DFT results

## Zr adatom on Re(0001)
r2SCAN+rVV10 results
remark: this method missed its lab check on barriers
adatom migration barrier for hopping in the most favorable direction: 0.246 eV

## S_1 on clean TaC(100)
r2SCAN+rVV10 results
remark: this method missed its lab check on barriers
adatom migration barrier for hopping in the most favorable direction: 0.481 eV

## a single Au adatom on Ir(111) under 1.5% of biaxial tension
RPBE results
remark: not checked against measurements
adatom migration barrier for hopping in the most favorable direction: 0.146 eV

## a single Mn adatom on monolayer WSe2 under 3% of biaxial tension
r2SCAN+rVV10 results
remark: this method missed its lab check on barriers; may depend on the cell and k-mesh
adatom migration barrier for hopping in the most favorable direction: 0.311 eV

## single Co adatom on 1.5% biaxially tensile-strained Ag(111)
DFT (PBEsol) results
remark: not checked against measurements
adatom migration barrier for hopping in the most favorable direction: 0.071 eV

## one adsorbed V atom on the bare (10$\bar{1}$0) surface of GaN
r2SCAN+rVV10 results
remark: this method missed its lab check on barriers; a lower site may have been missed; the adatom is metastable, as it's lower once it enters or rearranges the surface; assumes that the spin changes freely along the path; functionals disagree on its spin
adatom migration barrier for hopping in the most favorable direction: 0.580 eV
hopping diffusion barrier along the second easiest direction: 2.051 eV

## single Si adatom on 4H-SiC(0001), with one H on each top Si atom
r2SCAN+rVV10 results
remark: this method missed its lab check on barriers; the adatom is metastable, as it's lower once it enters or rearranges the surface; it has partly or wholly broken a bond of the surface
adatom migration barrier for hopping in the most favorable direction: 1.249 eV

## one adsorbed Ag atom on a (111)-oriented Al substrate compressed by 1.5% along both in-plane directions
DFT (PBEsol) results
remark: not checked against measurements
adatom migration barrier for hopping in the most favorable direction: 0.060 eV

## isolated Au atom on a single MoTe$_2$ layer
DFT (PBEsol) results
remark: the same calculation in r2SCAN+rVV10 missed its lab check on barriers
adatom migration barrier for hopping in the most favorable direction: 0.153 eV

## isolated W adatom on Cu(111) with 25% Ti in the top layer
r2SCAN+rVV10 results
remark: not checked against measurements; the adatom is metastable, as it's lower once it enters or rearranges the surface; the added element's arrangement is assumed
adatom migration barrier for hopping in the most favorable direction: 0.086 eV

## a single Fe adatom on Ru(0001), with a full layer of H in fcc hollows
rev-vdW-DF2 results
remark: the same calculation in r2SCAN+rVV10 missed its lab check on barriers
adatom migration barrier for hopping in the most favorable direction: 0.438 eV

## isolated Ge atom adsorbed on the basal plane of single-layer 1T-HfS$_2$
DFT (PBEsol) results
remark: the same calculation in r2SCAN+rVV10 missed its lab check on barriers
adatom migration barrier for hopping in the most favorable direction: 0.544 eV

## a single Re adatom on Ni(100)
RPBE results
remark: the same calculation in r2SCAN+rVV10 missed its lab check on barriers; the adatom is metastable, as it's lower once it enters or rearranges the surface
adatom migration barrier for hopping in the most favorable direction: 1.158 eV
exchange diffusion barrier with a surface atom: 0.735 eV

## a single Zr adatom on Au(100)
r2SCAN+rVV10 results
remark: this method missed its lab check on barriers; the adatom is metastable, as it's lower once it enters or rearranges the surface
adatom migration barrier for hopping in the most favorable direction: 1.410 eV
exchange diffusion barrier with a surface atom: 0.046 eV

## one adsorbed Au atom on a (111)-oriented Pt substrate compressed by 3% along both in-plane directions
DFT (PBEsol) results
remark: not checked against measurements; the adatom is partly embedded, or the surface buckles under it; probably depends on the cell's size
adatom migration barrier for hopping in the most favorable direction: 0.153 eV

## one adsorbed Co atom on a (111)-oriented Rh substrate compressed by 1.5% along both in-plane directions
r2SCAN+rVV10 results
remark: not checked against measurements; the slab's magnetism may be an artefact
adatom migration barrier for hopping in the most favorable direction: 0.121 eV

## a single Ag adatom on Co(0001) under 1.5% of biaxial tension
r2SCAN+rVV10 results
remark: not checked against measurements
adatom migration barrier for hopping in the most favorable direction: 0.045 eV

## isolated Co adatom on Mo(110) with 25% Mg in the top layer
RPBE results
remark: not checked against measurements; functionals disagree on its spin; the added element's arrangement is assumed
adatom migration barrier for hopping in the most favorable direction: 1.128 eV

## a single Mn adatom on graphene under 1.5% of biaxial tension
DFT (PBEsol) results
remark: the same calculation in r2SCAN+rVV10 missed its lab check on barriers; a closer site of lower spin may have been missed
adatom migration barrier for hopping in the most favorable direction: 0.122 eV

## a single Ag adatom on monolayer h-BN under 1.5% of biaxial tension
rev-vdW-DF2 results
remark: the same calculation in r2SCAN+rVV10 missed its lab check on barriers; the search for paths was incomplete; a saddle lies slightly off the traced path
adatom migration barrier for hopping in the most favorable direction: 0.003 eV

## Pd_1 on clean AlN(10$\bar{1}$0)
rev-vdW-DF2 results
remark: the same calculation in r2SCAN+rVV10 missed its lab check on barriers
adatom migration barrier for hopping in the most favorable direction: 0.481 eV
hopping diffusion barrier along the second easiest direction: 0.800 eV

## lone Sn adatom on bare wurtzite ZnO(10$\bar{1}$0)
DFT (PBEsol) results
remark: the same calculation in r2SCAN+rVV10 missed its lab check on barriers; the adatom is metastable, as it's lower once it enters or rearranges the surface; assumes that the spin changes freely along the path
adatom migration barrier for hopping in the most favorable direction: 0.221 eV
hopping diffusion barrier along the second easiest direction: 1.477 eV

## a single In adatom on Ta(100)
r2SCAN+rVV10 results
remark: this method missed its lab check on barriers
adatom migration barrier for hopping in the most favorable direction: 0.950 eV

## Pb adatom on Hf(0001)
DFT (PBEsol) results
remark: the same calculation in r2SCAN+rVV10 missed its lab check on barriers
adatom migration barrier for hopping in the most favorable direction: 0.134 eV